Computed values

r2SCAN on HSE06 geometries run on wurtzite GaN [P63mc], Fe on Ga's site next to interstitial H, charge 0, spin 2, about Cs symmetry, nucleus: Ga with 4 N at 1.92 to 1.96 Å, 3.4 Å from the atom with the most spin finished: e²qQ/h for ⁶⁹Ga = -5.21 MHz, site spin magnetisation (Voronoi-cell integration) = 0.011 electrons